Simulation summary

At the r2SCAN+rVV10 level, the rubidium silver niobium sulfide Rb2AgNbS4 (Fddd) shows an enthalpy of formation of -1.19 eV atom⁻¹.